{"compound": "amorphous GeS2", "system": "reaction Ge-S + HBr → Ge-Br + H-S of one molecule with one Ge-S bond, at one 2.35 Å bond picked for a low transition state, with the attacked Ge bonded to 2 S, and the leaving S to 2 Ge at an angle of 83° to the bond", "method": "r2SCAN on r2SCAN+rVV10 geometries", "remark": "barely checked against measurements; a learned potential made the glass; probably about 0.2 eV too low, to judge by coupled cluster on molecules; next to no barrier is left with zero-point energy", "energy barrier relative to the most stable pre-reaction complex at the bond [eV]": 0.03}
{"compound": "clean Ag(111) slab", "system": "etch step CF4(g) → CF3 (on 1 Ag) + F (on 3 Ag) (CF4 breaking its C-F bond), 1.15 nm² cell", "method": "r2SCAN+rVV10", "remark": "not checked against measurements", "energy barrier from the adsorbed state [eV]": 1.97, "transition-state energy vs. reactants at infinite separation [eV]": 1.76, "reverse activation barrier, Ea,rev [eV]": 1.31, "largest cumulative energy rise between any state and a later one on the reaction pathway [eV]": 1.97}
{"compound": "clean amorphous Al2O3 surface", "system": "ligand transfer O* + COCl2 → O-COCl* + Cl*, which hands Cl to a top Al atom (originally bonded to 3 O), 1.11 nm² cell", "method": "r2SCAN+rVV10", "remark": "not checked against measurements; a higher saddle may lie on the way; one patch of a glass that a learned potential made; the ligand ends on another atom; the saddle covers only a later part of the step", "energy barrier from the adsorbed state [eV]": 0.52, "transition-state energy vs. reactants at infinite separation [eV]": -1.04}
{"compound": "otherwise H-covered Si(001)-2×1", "system": "reaction Ge2H5* + H* → GeH2* + GeH4(g) (elimination from an adsorbed fragment; the group's GeH3 leaves with the other site's H, and its Ge atom bonds to that site) at the two atoms of one dimer (Ge-Ge2H5 and Ge-H), 2.36 nm² cell", "method": "HSE06-D3(BJ)//r2SCAN+rVV10 with a ωB97M-V cluster correction", "remark": "not checked against measurements", "highest minimum-to-saddle barrier [eV]": 2.60}
{"compound": "β-Si3N4(0001) with a mixed termination of 6.0 OH nm⁻² and 6.0 NH nm⁻²", "system": "etch step (*N)2(*NH)SiF + HF(g) → (*N)2SiF2···*NH2 (HF adding across the Si-N back bond (to *NH), with a neighbouring group of the surface as the proton's relay), 1.50 nm² cell", "method": "rev-vdW-DF2//r2SCAN+rVV10", "remark": "r2SCAN+rVV10 missed its lab check on barriers; the surface is metastable, as it has a lower form", "activation energy Ea with respect to the adsorbed reactant state [eV]": 1.24}
{"compound": "hydroxylated α-quartz SiO2(10-10) with 7.6 vicinal silanols nm⁻²", "system": "etch step (*O)2SiF2 + HF(g) + H2O(g) → (*O)SiF3 + *OH + H2O(g) (HF breaking the Si-O back bond, with H2O as the proton's relay; once the site has reacted with 1 HF), 1.31 nm² cell", "method": "HSE06-D3(BJ)//r2SCAN+rVV10", "remark": "r2SCAN+rVV10 missed its lab check on barriers; a lower path may exist", "activation energy Ea with respect to the adsorbed reactant state [eV]": 1.30, "relative TS energy (separated reactants = 0) [eV]": 0.06, "reverse activation barrier with respect to the adsorbed final state [eV]": 0.27}
{"compound": "fluorinated bixbyite In2O3(111), with 3.4 F per nm²", "system": "ligand transfer F* + Si(CH3)4 → CH3* + SiF(CH3)3, which hands CH3 to a top In atom (originally bonded to 3 O and 3 F), 1.78 nm² cell", "method": "HSE06-D3(BJ)//r2SCAN+rVV10", "remark": "r2SCAN+rVV10 missed its lab check on barriers; the reagent may bind far more strongly at the surface's O", "energy barrier from the adsorbed state [eV]": 1.64, "largest cumulative energy rise from any state to a later one on the reaction and desorption pathway [eV]": 1.64}
{"compound": "Ge(110), with one F on each top Ge atom", "system": "etch step (*Ge)(*GeF)2GeF + H(g) → (*GeF)2GeHF + *Ge• (H• breaking the Ge-Ge back bond), 1.36 nm² cell", "method": "r2SCAN+rVV10", "remark": "this method missed its lab check on barriers; no saddle was found; semilocal DFT tends to lower or remove radicals' barriers", "energy barrier from the start of the reaction path [eV]": 0.00}
{"compound": "sphalerite-type ZnS(110) with one H2S per topmost Zn, of which one third are split into SH and H", "system": "etch step *Zn + *SH + HF(g) + HF(g) → *Zn-F + HF(g) + H2S(g) (HF turning SH into H2S, with a second HF as the proton's relay), 1.22 nm² cell", "method": "RPBE//r2SCAN+rVV10", "remark": "not checked against measurements; a lower path may exist; the reference surface relaxed to a lower form; the saddle covers only part of the step", "energy barrier from the adsorbed state [eV]": 0.90, "transition-state energy vs. reactants at infinite separation [eV]": 0.46}
{"compound": "Si(100)-(2×1), with one Cl on each dimer atom", "system": "etch step (*Si)2(*SiCl)Si• + Cl2(g) → (*Si)2(*SiCl)SiCl + Cl(g) (the dangling bond taking Cl from Cl2), 1.18 nm² cell", "method": "HSE06-D3(BJ)//r2SCAN+rVV10", "remark": "this method missed its lab check on barriers; a higher saddle may lie on the way; its electronic state is in doubt; semilocal DFT tends to lower or remove radicals' barriers", "activation energy Ea with respect to the adsorbed reactant state [eV]": 0.36}
{"compound": "otherwise clean GaAs(110) under +1.5% in-plane strain", "system": "reaction H* + H* → H2(g) (recombinative desorption) at two bonded surface atoms (Ga-H and As-H), 1.39 nm² cell", "method": "ωB97M-V//r2SCAN+rVV10", "remark": "r2SCAN+rVV10 missed its lab check on barriers; a higher saddle may lie on the way", "activation energy Ea [eV]": 1.66, "Eb,rev referenced to the adsorbed products [eV]": 1.52}
{"compound": "(010)-oriented β-Ga2O3 with a hydroxylated surface, 5.8 terminal and 5.8 bridge-bonded OH per nm²", "system": "reaction O-H* + GaMe2Cl → O-GaMeCl* + CH4 (first ligand exchange), 1.37 nm² cell", "method": "rev-vdW-DF2//r2SCAN+rVV10", "remark": "r2SCAN+rVV10 missed its lab check on barriers; a lower path may exist", "energy barrier measured from the adsorbed state [eV]": 1.27, "saddle-point energy relative to the separated reactants [eV]": -0.08, "Eb,rev referenced to the adsorbed products [eV]": 1.38}
{"compound": "amorphous GeSe", "system": "reaction Ge-Ge + NH3 → Ge-NH2 + H-Ge of one molecule with one Ge-Ge bond, mean over 3 typical bonds", "method": "rev-vdW-DF2 on r2SCAN+rVV10 geometries", "remark": "barely checked against measurements; a learned potential made the glass; probably about 0.2 eV too low, to judge by coupled cluster on molecules; many such bonds gave no path; at some sites the attacked bond doesn't fully break; at some sites it includes the molecule's move from another atom, where it may react more easily", "energy barrier relative to the most stable pre-reaction complex at the bond [eV]": 1.98}
{"compound": "bare hex-La2O3(0001)", "system": "etch step *LaF + HF(g) → *LaF-F + H (on 1 O) (HF splitting its H-F bond; once the site has reacted with 1 HF), 1.20 nm² cell", "method": "r2SCAN+rVV10", "remark": "not checked against measurements; no saddle was found", "activation energy Ea referenced to the path's starting point [eV]": 0.00}
{"compound": "LaF3(0001)", "system": "ligand transfer F* + Al(CH3)3 → CH3* + AlF(CH3)2, which hands CH3 to a top La atom (originally bonded to 9 F; already with 2 CH3 in place of as many F), 1.33 nm² cell", "method": "ωB97M-V//r2SCAN+rVV10", "remark": "r2SCAN+rVV10 missed its lab check on barriers; a higher saddle may lie on the way; the barrier may be largely the molecule's release from another site", "energy barrier from the adsorbed state [eV]": 1.78, "transition-state energy vs. reactants at infinite separation [eV]": 0.20, "reverse barrier height referenced to the adsorbed products [eV]": 0.48}
{"compound": "Ta(110) with 0.8×10¹⁴ cm⁻² Cl adsorbed on the terrace", "system": "etch step *TaCl2 + *Cl → TaCl3(g) (the Ta is an adatom, and takes Cl from the terrace), 1.23 nm² cell", "method": "RPBE//r2SCAN+rVV10", "remark": "not checked against measurements; a higher saddle may lie on the way; the saddle may be that of another motion", "energy barrier [eV]": 0.70, "largest cumulative energy rise from any state to a later one on the reaction and desorption pathway [eV]": 3.79}
{"compound": "hydroxylated m-HfO2(-111) slab carrying 2.3 terminal OH and 2.3 bridging OH groups per square nanometre", "system": "reaction O-H* + SiH2(NHtBu)2 → O-SiH2(NHtBu)* + tBuNH2 (first ligand exchange), 1.31 nm² cell", "method": "rev-vdW-DF2//r2SCAN+rVV10", "remark": "r2SCAN+rVV10 missed its lab check on barriers; a more strongly bound state lies off this path; the gas binds more strongly elsewhere, from where a barrier would be higher; the saddle may be that of another motion", "highest minimum-to-saddle barrier [eV]": 0.37}
{"compound": "H-terminated Ge(001)-(2×1)", "system": "reaction SiHCl3(g) + H* → SiHCl2* + HCl(g) (exchange with a surface group; the molecule's Si atom gives one of its own H atoms to the leaving group, and takes the surface's) at a surface Sn atom next to Ge, 2.56 nm² cell", "method": "rev-vdW-DF2//r2SCAN+rVV10", "remark": "not checked against measurements", "ΔE‡ (from an intermediate) [eV]": 1.60, "saddle-point energy relative to the separated reactants [eV]": 1.24, "Eb,rev referenced to the adsorbed products [eV]": 1.04, "max(Ej − Ei) over all states i and later states j of the reaction path, including the desorbed state [eV]": 1.60}
{"compound": "hydroxylated anatase TiO2(001) surface with a terminal OH density of 4.7 nm⁻²", "system": "reaction O-H* + TiCp(OMe)3 → O-Ti(C5H5)(OMe)2* + MeOH (first ligand exchange), 1.28 nm² cell", "method": "r2SCAN+rVV10", "remark": "this method missed its lab check on barriers; a higher saddle may lie on the way; a lower path may exist", "energy barrier measured from the adsorbed state [eV]": 0.67, "saddle-point energy relative to the separated reactants [eV]": -0.73, "Eb,rev referenced to the adsorbed products [eV]": 0.28, "max(Ej − Ei) over all states i and later states j of the reaction path, including the desorbed state [eV]": 0.86}
{"compound": "(100) crystal plane of beta-phase ZrF4, as a surface", "system": "ligand transfer F* + CH3COCl → Cl* + CH3COF, which hands Cl to a top Zr atom (originally bonded to 6 F), 1.54 nm² cell", "method": "r2SCAN+rVV10", "remark": "this method missed its lab check on barriers; a higher saddle may lie on the way; a lower path may exist", "energy barrier from the adsorbed state [eV]": 0.97, "transition-state energy vs. reactants at infinite separation [eV]": -0.34, "ETS − E_intermediate for the reverse step [eV]": 0.09, "largest cumulative energy rise from any state to a later one on the reaction and desorption pathway [eV]": 1.40}
{"compound": "amorphous Zr2Al2O7", "system": "reaction Zr-O + NH3 → Zr-NH2 + H-O of one molecule with one Zr-O bond, at the bond with the lowest transition state found", "method": "rev-vdW-DF2 on r2SCAN+rVV10 geometries", "remark": "barely checked against measurements; a learned potential made the glass; probably about 0.2 eV too low, to judge by coupled cluster on molecules; the search is unsure in glasses with a metal; the attacked bond doesn't fully break", "energy barrier relative to the most stable pre-reaction complex at the bond [eV]": 1.27}
{"compound": "N-adatom 2×2 surface of AlN(0001), covered with H", "system": "reaction H(g) + H* → H2(g) (abstraction by a radical) at a surface N adatom, 1.00 nm² cell", "method": "rev-vdW-DF2//r2SCAN+rVV10", "remark": "r2SCAN+rVV10 missed its lab check on barriers", "energy barrier measured from the adsorbed state [eV]": 0.35, "saddle-point energy relative to the separated reactants [eV]": 0.30, "Eb,rev referenced to the adsorbed products [eV]": 0.04, "max(Ej − Ei) over all states i and later states j of the reaction path, including the desorbed state [eV]": 0.37}
{"compound": "clean nickel (111) surface", "system": "reaction MoCl5 → MoCl4* + Cl* (dissociative adsorption), 0.83 nm² cell", "method": "r2SCAN+rVV10", "remark": "this method missed its lab check on barriers", "energy barrier measured from the adsorbed state [eV]": 0.08, "saddle-point energy relative to the separated reactants [eV]": -4.74, "barrier for the reverse reaction [eV]": 0.19}
{"compound": "GaF3(01-12) at its fivefold site", "system": "ligand transfer F* + BCl3 → Cl* + BFCl2, which hands Cl to a top Ga atom (originally bonded to 5 F; already with 1 Cl in place of as many F), 2.01 nm² cell", "method": "ωB97M-V//r2SCAN+rVV10", "remark": "r2SCAN+rVV10 missed its lab check on barriers; other bonds change too", "ΔE‡ from an intermediate [eV]": 0.35, "transition-state energy vs. reactants at infinite separation [eV]": -0.95, "ETS − E_intermediate for the reverse step [eV]": 0.30}
{"compound": "clean bixbyite Y2O3(111) surface", "system": "etch step CH3Cl(g) → CH3 (on 1 O) + Cl (on 3 Y) (CH3Cl breaking its C-Cl bond), 1.94 nm² cell", "method": "HSE06-D3(BJ)//r2SCAN+rVV10", "remark": "not checked against measurements; a lower path may exist", "activation energy Ea with respect to the adsorbed reactant state [eV]": 1.64, "relative TS energy (separated reactants = 0) [eV]": 0.72, "reverse activation barrier [eV]": 3.99}
{"compound": "pristine InAs(110) surface", "system": "etch step COF2(g) → COF (on 1 As) + F (on 1 In) (COF2 breaking its C-F bond), 1.57 nm² cell", "method": "RPBE//r2SCAN+rVV10", "remark": "not checked against measurements; a higher saddle may lie on the way; the path starts from an adduct; the saddle covers only a later part of the step", "energy barrier from the adsorbed state [eV]": 0.79, "transition-state energy vs. reactants at infinite separation [eV]": 0.85, "largest cumulative energy rise between any state and a later one on the reaction pathway [eV]": 0.85}
{"compound": "clean cobalt (0001) surface", "system": "reaction B2H6 → H* + B2H5* (dissociative adsorption), 0.84 nm² cell", "method": "r2SCAN+rVV10", "remark": "this method missed its lab check on barriers; no saddle was found", "energy barrier measured from the start of the path [eV]": 0.00}
{"compound": "otherwise H-terminated diamond (111) surface", "system": "reaction PH3(g) → PH2* + H* (dissociative adsorption) at two neighbouring top atoms (bare C and bare C), 0.88 nm² cell", "method": "ωB97M-V//r2SCAN+rVV10", "remark": "r2SCAN+rVV10 missed its lab check on barriers; a spin crossing wasn't calculated; its electronic state is in doubt", "energy barrier measured from the adsorbed state [eV]": 0.14, "barrier for the reverse reaction [eV]": 3.66, "max(Ej − Ei) over all states i and later states j of the reaction path [eV]": 0.14}
{"compound": "Si2N2O (amorphous, surface groups per nm²: 1.7 NH2, 3.4 OH, 3.4 NH)", "system": "etch step (*NH)2(*O)SiF + H2O(g) → (*NH)2SiF(OH) + *OH (H2O breaking the Si-O back bond), at the Si that starts bonded to F at 1.59, O at 1.64, N at 1.69 and N at 1.71 Å, whose 1.64 Å bond breaks, 1.18 nm² cell", "method": "HSE06-D3(BJ)//r2SCAN+rVV10", "remark": "r2SCAN+rVV10 missed its lab check on barriers; a lower path may exist; its edge-sharing tetrahedra may be unusually reactive; one patch of a glass that a learned potential made; one site of one small amorphous model; the surface is metastable, as it has a lower form", "activation energy Ea with respect to the adsorbed reactant state [eV]": 2.05, "relative TS energy (separated reactants = 0) [eV]": 1.51, "reverse activation barrier [eV]": 2.01}
{"compound": "otherwise clean InN(11-20) surface", "system": "reaction CH3* + H* → CH4(g) (recombinative desorption) at two bonded surface atoms (In-CH3 and N-H), 1.40 nm² cell", "method": "r2SCAN+rVV10", "remark": "this method missed its lab check on barriers; a higher saddle may lie on the way; the saddle covers only a later part of the step; the surface rearranged as it relaxed", "activation energy Ea [eV]": 1.64}
{"compound": "bare β-Mo2N(001)", "system": "etch step NF3(g) → 3 F (each on 1 Mo) + N (on 5 Mo) (NF3 breaking its N-F bond), 1.44 nm² cell", "method": "r2SCAN+rVV10", "remark": "not checked against measurements; no saddle was found; r2SCAN+rVV10's magnetism here may be an artefact; the surface is metastable, as it has a lower form", "energy barrier from the start of the reaction path [eV]": 0.00}
{"compound": "pristine IrO2(110) surface", "system": "etch step *OH + *OH → *O + H2O(g) (H2O forming from OH and a neighbouring OH; once the site has reacted with 2 HF), 1.20 nm² cell", "method": "rev-vdW-DF2//r2SCAN+rVV10", "remark": "not checked against measurements; its electronic state is in doubt; the initial surface may have a lower form", "energy barrier [eV]": 2.44}